First-principles data

formula	space group	system	method	remark	result
V3MoRu2	No. 65	-	r2SCAN meta-GGA	-	shear modulus 118 GPa; Young's modulus 309 GPa
CaIrSn	Pnma	-	r²SCAN+rVV10	-	shear modulus 33 GPa; Young's modulus 90 GPa
ZnGeTeO6	P321	-	DD-r²SCANH with spin-orbit coupling	-	excess of the least direct gap over the band gap by DD-r2SCANH 0.00 eV
CuZn2AlS4	No. 121	-	an optimally tuned hybrid (PBE-based, with a spin-orbit correction)	-	calculated excess of the least direct gap over the band gap, by the optimally tuned hybrid 0.00 eV
Li2HgSnTe4	No. 121	-	r²SCAN+rVV10	-	volume 32 Å³ per atom
Y15WO18(O2)7	No. 8	(001)-oriented surface	r2SCAN meta-GGA	perhaps lowered by a distortion	surface energy 0.8 J/m²
rhombohedral GdOF	-	-	HSE06 hybrid DFT	-	calculated least direct gap 6.38 eV
Zr3Cu3O	Fd-3m	-	r2SCAN meta-GGA	-	density 7.71 g/cm³; energy above competing phases 52 meV/atom; cohesive energy 5.43 eV/atom; states at Fermi level 0.74 per eV per atom